Simulation summary

| Formula | Symmetry | System | Method | Volume [Å³ per atom] |
|---|---|---|---|---|
| hafnium lead boride Hf₅Pb₂B₈ | R3̄m | - | DFT (r2SCAN) | 13.2 |
| nickel platinum silicide NiPt₃Si₂ | P4̄m2 | - | DFT (r2SCAN) | 13.8 |
| actinium sulfide AcS | Fm3̄m | no spin | DFT (r2SCAN) | 28.4 |
| K16Sr2Mg9NF35 | Imm2 | - | r2SCAN+rVV10 | 14.5 |